Simulation summary

Task: estimate the RPBE ΔSCF on r2SCAN+rVV10 geometries result for a surface Rh atom (bonded to 9 Rh, and to Ti of the adsorbate; 0.1 Å above the adsorbate-free surface's top heavy atom) beside reacted TiI4 (split into I3Ti (on Rh) and I (on Rh)) on bare Rh(111) slab (1.01 nm⁻² coverage) (remark: its lab check passed, but had no case like this; other products may be lower).
Answer: Rh 3d5/2 core-level binding energy (CLBE, Fermi-level reference, aligned to one measured peak) 307.10 eV and ΔEB(Rh 3d5/2) relative to the substrate line -0.12 eV